Ba8Pd8O23 (P-1), (001) surface, on: cation by r2SCAN => adsorption energy of CO on a metal or metalloid ion -1.25 eV, adsorption energy of H2O on a metal or metalloid ion -1.07 eV, adsorption energy of CO on a metal or metalloid ion less that of H2O -0.18 eV
Cu2Mn3(AsO4)3 (C2/c), (110) surface, on: cation by r2SCAN+U => adsorption energy of CO on a metal or metalloid ion -0.63 eV, adsorption energy of H2O on a metal or metalloid ion -1.04 eV, adsorption energy of CO on a metal or metalloid ion less that of H2O 0.41 eV
Cu2O4W (C2), (100) surface plane, on: cation by r2SCAN => adsorption energy of CO on a metal or metalloid ion -1.42 eV, adsorption energy of H2O on a metal or metalloid ion -0.59 eV, adsorption energy of CO on a metal or metalloid ion less that of H2O -0.83 eV
MgO2V (R-3m), (10-14) surface plane, on: cation by r2SCAN+U => adsorption energy of CO on a metal or metalloid ion -1.23 eV, adsorption energy of H2O on a metal or metalloid ion -0.72 eV, adsorption energy of CO on a metal or metalloid ion less that of H2O -0.51 eV